Crystal, Symmetry, Case, Method, Remark, Result
(101)-oriented α-cristobalite SiO2 with a starting surface fluorine density of 4.9 atoms/nm² and HF then adsorbed to 3.7 molecules/nm², -, "removal of one surface atom as H2O(g), 1.63 nm^2 surface supercell", HSE06//r2SCAN+rVV10, "not checked against measurements; a rebuilt layer, which a real surface needn't reach; an upper bound", "E_rem, lowest value among the sites found, any ligands sourced from the surface 0.07 eV"
a-InGaZnO (In:Ga:Zn = 2:1:2), -, "O atom (bonded to 2 In, 1 Ga and 1 Zn; 3.47 Å from the defect) at an O vacancy holding one H (charge -1; as H on metal; the missing O was bonded to 2 In and 2 Zn; nearest metals In at 2.2 Å, In at 2.2 Å, Zn at 2.5 Å, Zn at 2.9 Å and Zn at 3.0 Å)", HSE06 on r2SCAN geometries, "such values missed their lab check; a learned potential made the glass; it may ionize in a larger cell; metals trap two of the electrons, and in HSE06 such forms are almost never as stable as charge +1; includes a lasting rearrangement of the glass", ¹⁷O C_Q -1.10 MHz
"amorphous Si3N4, surface groups: 4.3 NH2/nm² + 4.3 NH/nm²", -, "reaction N-H* + IiPr → N* and (IiPr·H)* (IiPr = 1,3-diisopropylimidazol-2-ylidene), simulation cell cross-section 2.33 nm²", optB88-vdW//r2SCAN+rVV10, not checked against measurements; its edge-sharing tetrahedra may be unusually reactive; one patch of a glass that a learned potential made; the slab has a lower form, reaction energy from the separated reactants to the adsorbed products -1.01 eV
amorphous InGaZnO4 with 6.9 OH groups/nm², -, "surface Ga atom (bonded to 4 O, and to N of the adsorbate; 1.1 Å below the adsorbate-free surface's top heavy atom) beside the adsorbed product of the step O-In(NMe2)2* + H2O → O-In(NMe2)(OH)* + HNMe2 (earlier: In(NMe2)3 monomer binds at O-H and loses NMe2 as HNMe2), surface concentration Γ = 0.86 nm⁻²", r2SCAN+rVV10, "one small patch, and a learned potential made the glass; the surface is metastable, as it has a lower form; the product may have lower forms", shortest Ga–O bond 1.86 angstrom; maximum bond distance r_max(Ga–O) 2.03 angstrom; gallium–nitrogen bond distance to the adsorbate 2.01 angstrom
gaseous RhCp(C2Me2)(CO)⁺, -, "doublet, cation of: (2-butyne)(carbonyl)(cyclopentadienyl)rhodium", ωB97X-D3(BJ), -, Hirshfeld charge of the rhodium atom 0.38 e; net Hirshfeld charge on the C₅H₅ ligand 0.27 e; Hirshfeld charge on the 2-butyne ligand 0.25 e; Hirshfeld charge of the carbonyl ligand 0.09 e; Hirshfeld ρ_s(Rh) 0.59; Hirshfeld spin density on the cyclopentadienyl ligand 0.28
interstitial Pd inside the layer in free-standing monolayer 2H-WSe2, -, -, rev-vdW-DF2, the same atoms are lower as another defect; such values missed their lab check, (2+/+) double donor level above the valence band -0.44 eV; (2+/+) double donor level below the conduction band 2.04 eV; (+2/+1) charge transition level relative to the vacuum level -5.76 eV; (+/0) donor level above the valence band 0.23 eV; (+/0) donor level below the conduction band 1.37 eV; (+1/0) charge transition level relative to the vacuum level -5.08 eV
4H-SiC(11-20)/SiO2 interface structure, -, O atom (bonded to 1 C at 1.37 Å and 1 Si at 1.66 Å with an angle of 114°; bonded to the added C; 2.8 Å into the amorphous SiO2 from the interface) at interstitial C (charge +2; 3.9 Å into the amorphous SiO2 from the interface) in a stack, HSE06 ΔSCF, atoms' shifts narrowly missed their lab check; one small model of the interface; includes a wider rearrangement of the stack; not converged with the cell's size, O 1s core-level shift relative to the same atom in the defect-free structure 0.78 eV
H:Si(111) surface, -, "reaction SiCl4(g) + H* → SiCl3* + HCl(g) (exchange with a surface group; the two bonds swap partners) at a surface Si atom, slab area 1.15 nm² per cell", HSE06-D3(BJ)//r2SCAN+rVV10 with a ωB97M-V cluster correction, not checked against measurements, "ΔE_ads of the pre-reaction complex (negative when bound) -0.39 eV; energy of the separated products relative to the separated reactants 0.42 eV; ΔE (separated reactants → adsorbed products, before desorption) 0.22 eV; desorption energy E_des of the gaseous product 0.20 eV"
Y2Si2O7 in the amorphous state, -, "reaction Si-O + H2O → Si-OH + H-O of one molecule with one Si-O bond, scission of one typical 1.64 Å bond, first shell of attacked Si: 4 O, of departing O: 1 Si + 2 Y, O-centered angles involving this bond 97° and 124°", r2SCAN on r2SCAN+rVV10 geometries, not checked against measurements; a learned potential made the glass; other bonds change too; the search is unsure in glasses with a metal, energy of the pre-reaction complex relative to the gas-phase molecule and the bare glass 0.28 eV
tantalum phosphide, "I4_1md, tetragonal", "freestanding 1.16-nm-thick (100)-oriented thin film, 7-monolayer film, J ∥ [010], 300 K", DFT (r2SCAN), "not checked against measurements; magnetic here, unlike the bulk, perhaps spuriously", width-normalised ballistic conductance for a chemical potential shift of -0.2 eV 4.74 G₀/nm; width-normalised ballistic conductance for a chemical potential shift of -0.1 eV 4.71 G₀/nm; width-normalised ballistic conductance for a chemical potential shift of +0.1 eV 3.17 G₀/nm; width-normalised ballistic conductance for a chemical potential shift of +0.2 eV 3.37 G₀/nm
"a single Si adatom on bare NiSi(010), in the setting Pnma, whose b is the shortest axis", -, -, r2SCAN+rVV10, "not checked against measurements; the thin slab distorts; the surface is metastable, as it has a lower form", "adatom adsorption energy E_ads (gas-phase atom as zero, negative if bound) -5.431 eV"
"polar orthorhombic (Pca21) ZrO2 with Ce on 6.25% of the cation sites, with the dopants filling adjacent cation planes in turn, normal to the polar phase's b axis", -, "stress-free, Zr30Ce2O64 cell", DFT-PBEsol, not checked against measurements, arithmetic mean of the Voigt and Reuss bulk moduli 205 GPa; shear modulus (Voigt–Reuss–Hill average) 99 GPa